Computed values

FeCo3 in Cmmm, +0.75% strain applied along the [001] axis
functional: EAM (force field)
energy relative to the unstrained cell: 0.140 meV/atom
uniaxial stress, positive in tension: 0.837 GPa